First-principles data

rhombohedral Sb (R-3m), +2% uniaxial strain along [11-20], other dimensions held / DFT (PBEsol) / nearest-neighbor distance averaged over all atoms 2.932 Å / minimum distance from Sb to its nearest neighbors 2.932 Å / d_max from Sb to its first coordination shell 3.339 Å
Ga4SbP4As (R3m), keeping the Ga4AlP4As lattice / DFT (PBEsol) / nearest-neighbor distance averaged over all atoms 2.329 Å / mean Sb-site bond distance (CN = 4) 2.622 Å
WTe2, free-standing 2D crystal / DFT (PBE) / nearest-neighbor distance averaged over all atoms 2.736 Å / thickness t measured between outermost atomic centres 3.625 Å / unit cell dimension a 3.550 Å / mean Te-site bond distance (CN = 3) 2.736 Å
ScInN2 (C2/m), (001) biaxial strain, ε∥ = +1.6%, ε⊥ = 0 / DFT (PBEsol) / nearest-neighbor distance averaged over all atoms 2.289 Å / minimum distance from Sc to its nearest neighbors 2.247 Å / d_max from Sc to its first coordination shell 2.320 Å
Sr2CdWO6 (Fm-3m), on the lattice of Sr2MgWO6 / DFT (PBEsol) / nearest-neighbor distance averaged over all atoms 2.074 Å / mean Cd-site bond distance (CN = 6) 2.084 Å
monoclinic Nb6C5 (C2/m), (010) biaxial strain, ε∥ = +4.5%, ε⊥ = 0 / DFT (PBEsol) / nearest-neighbor distance averaged over all atoms 2.152 Å / minimum distance from Nb to its nearest neighbors 2.126 Å / d_max from Nb to its first coordination shell 2.387 Å
CdZn2Te3 (I-4m2), +4.5% shear strain between [001] and [110] / DFT (PBEsol) / nearest-neighbor distance averaged over all atoms 2.654 Å / minimum distance from Zn to its nearest neighbors 2.627 Å / d_max from Zn to its first coordination shell 2.656 Å
Ag2Cu3InSn2 (Pm), under +1.5% shear between [001] and [010] / DFT (r2SCAN) / nearest-neighbor distance averaged over all atoms 2.646 Å / minimum distance from In to its nearest neighbors 2.746 Å / d_max from In to its first coordination shell 2.941 Å
WSSe, free-standing 2D crystal / DFT (r2SCAN) / nearest-neighbor distance averaged over all atoms 2.449 Å / thickness t measured between outermost atomic centres 3.360 Å / unit cell dimension a 3.249 Å / cell length b 5.621 Å / mean W-site bond distance (CN = 6) 2.473 Å
Sr2NiMoO6 (Fm-3m), under +3% shear between [001] and [110] / DFT (PBEsol) / nearest-neighbor distance averaged over all atoms 2.083 Å / minimum distance from Ni to its nearest neighbors 1.997 Å / d_max from Ni to its first coordination shell 1.997 Å
Mn3InC (Pm-3m), keeping the Ti3InC lattice / DFT (PBEsol) / nearest-neighbor distance averaged over all atoms 2.273 Å / mean Mn-site bond distance (CN = 2) 2.099 Å
Sr2AlNbO6 (P4/mmm), keeping the Sr2ScNbO6 lattice / DFT (r2SCAN) / nearest-neighbor distance averaged over all atoms 2.149 Å / mean Al-site bond distance (CN = 6) 2.041 Å
Ni2GeSi (Pmc2_1), -1.5% [010] uniaxial strain, lateral dimensions fixed / DFT (PBEsol) / nearest-neighbor distance averaged over all atoms 2.286 Å / minimum distance from Si to its nearest neighbors 2.262 Å / d_max from Si to its first coordination shell 2.741 Å
CuO (P4_2/mmc), (001) biaxial strain, ε∥ = -4.5%, ε⊥ = 0 / DFT (PBE) / nearest-neighbor distance averaged over all atoms 1.908 Å / minimum distance from Cu to its nearest neighbors 1.908 Å / d_max from Cu to its first coordination shell 1.908 Å
Li4SrSe2Br2 (P4/mmm), keeping the Li4SrSe2I2 lattice / DFT (PBEsol) / nearest-neighbor distance averaged over all atoms 2.689 Å / Br-site bond distance averaged over the first neighbor shell 3.061 Å
Pb2ZrTiO6 (P4mm), -3% [110] uniaxial strain, lateral dimensions fixed / DFT (PBEsol) / nearest-neighbor distance averaged over all atoms 2.055 Å / minimum distance from Ti to its nearest neighbors 1.778 Å / d_max from Ti to its first coordination shell 1.778 Å